Task: estimate the r²SCAN result for O vacancy with added Se near the amorphous Al$_2$O$_3$/amorphous InGaZnO$_4$ interface (0.2 Å into the amorphous InGaZnO4 from interface 1) (remark: one site in one model; the glass itself may hold the carrier; the passivant doesn't stay bonded at the defect; includes a wider rearrangement of the stack; an unsure charge correction; its depth differs with its charge; the same calculation in HSE06 missed its lab check).
Answer: transition level above valence band of amorphous InGaZnO4 (+6/+4) 0.32 eV

Task: estimate the TASK result for an O vacancy near the interface of amorphous SiO2 on amorphous InGaZnO4 (model 2) (1.7 Å into the amorphous SiO2 from interface 1) (remark: one site in one model; includes a wider rearrangement of the stack; the same calculation in HSE06 missed its lab check).
Answer: transition level above valence band of amorphous InGaZnO4 (+2/0) 1.43 eV